Simulation summary

C16H11AgF2N3O2P (#2) | r2SCAN+rVV10 | energy offset between the first and second valence bands: 0.28 eV
TlAg2GaF6 (R-3) | r2SCAN | DOS effective mass md* of the conduction band: 0.78 mₑ | effective conduction band density of states (300 K): 1.7e+19 per cm³ | energy separation to the next conduction band: 1.90 eV | effective hole mass: 34 mₑ | hole DOS effective mass: 36 mₑ | VB effective density of states at 300 K: 5.3e+21 per cm³
CsGdCr2O8 (P-3m1) | HSE06 | calculated direct band gap: 4.05 eV
Cr2O7Si2 (#12) | r2SCAN+U | single-crystal elastic constant C44: 126 GPa | single-crystal elastic constant C55: 115 GPa | single-crystal elastic constant C66: 82.4 GPa | single-crystal elastic constant C15: -6.3 GPa | single-crystal elastic constant C25: 33.3 GPa | single-crystal elastic constant C35: 6.9 GPa
Y3RhAu (P21/c) | r2SCAN | plasma energy ħω_p: 1.87 eV | root mean square (RMS) electron velocity on the Fermi surface: 2.16 ×10⁵ m/s | product of resistivity and mean free path: 32.3 ×10⁻¹⁶ Ω m² | lowest Drude plasma frequency: 1.49 eV | Drude plasma energy (maximum over directions): 2.19 eV | product of resistivity and electron mean free path along the most favourable axis: 24.7 ×10⁻¹⁶ Ω m²
NiO6RuTe (#163) | r2SCAN+U | mass density: 6.43 g/cc
In2RaTe4 (#97) | r2SCAN+rVV10 | V/N: 38.9 Å³ per atom
F6KPuRb (#163) | r2SCAN+U | magnetisation μ0M: 0.24 T
CaGeHNi (#129) | r2SCAN | rigidity modulus: 36.0 GPa | Young's modulus: 89.5 GPa | Poisson ratio: 0.24 | mass density: 4.67 g/cc | bulk modulus of elasticity: 56.6 GPa | AU: 0.72
AuCd2LaPt (#107) | r2SCAN | Re εr at 633 nm wavelength: -3.8 | imaginary relative permittivity (2nk) at 633 nm: 9.8
YZrGe4 (Amm2) | r2SCAN | electric field gradient (EFG) Vzz at yttrium nuclei: -1.78 ×10²¹ V/m² | yttrium electric field gradient (EFG) asymmetry parameter: 0.81 | electric field gradient (EFG) Vzz at zirconium nuclei: 1.78 ×10²¹ V/m² | zirconium electric field gradient (EFG) asymmetry parameter: 0.51 | Zr NQCC (absolute value): 7.56 MHz | highest-frequency Zr NQR line: 2.17 MHz
MnO5PV (#2) | r2SCAN+U | single-crystal elastic constant C11: 187 GPa | single-crystal elastic constant C12: 43.2 GPa | single-crystal elastic constant C13: 68.9 GPa | single-crystal elastic constant C22: 193 GPa | single-crystal elastic constant C23: 46.5 GPa | single-crystal elastic constant C33: 170 GPa
In2Ni (#70) | r2SCAN | resistivity × MFP, worst axis: 20.1 ×10⁻¹⁶ Ω m²
BaPd5Sb2 (#71) | r2SCAN | calculated bandgap: 0.00 eV
Ag2LaMg6 (#123) | r2SCAN | 5d-projected electron count per La site in the occupied bands: 2.4 | occupied La 5d band center relative to the Fermi level: -1.59 eV | 4f-projected electron count per La site in the occupied bands: 0.1 | occupied La 4f band center relative to the Fermi level: -1.31 eV | 4d-projected electron count per Ag site in the occupied bands: 9.8 | occupied Ag 4d band center relative to the Fermi level: -5.20 eV
Sr2GaVO6 (Fm-3m) | HSE06 | calculated bandgap: 2.81 eV